Simulation summary

* tetragonal MnSe2Zn (P-4m2): DFT-LDA (remark: not the ground state) E_form -0.2 eV per atom
* orthorhombic Cd2SeTe (Pmn2_1): PET-OMAD-S (machine-learned potential) lattice thermal conductivity at room temperature, averaged over x, y and z 4.302 W/m-K, average lattice thermal conductivity of the isotopically pure crystal at room temperature 4.345 W/m-K
* tetragonal Cu3V2Zn (P4/mmm): GGA-PBEsol C33 228.7 GPa, C44 114.1 GPa, directionally averaged bare plasma frequency 5.772 eV, intraband plasma energy for polarisation parallel to the basal plane 6.511 eV, c-axis Drude plasma frequency 3.897 eV, ρ × λ (directional average) 6.861 10⁻¹⁶ Ω m²
* orthorhombic C3S2 (Cmce), P = 0.5 GPa: rVV10 frequency of the lowest Γ-point optical mode (negative values denote imaginary frequencies) 29.59 1/cm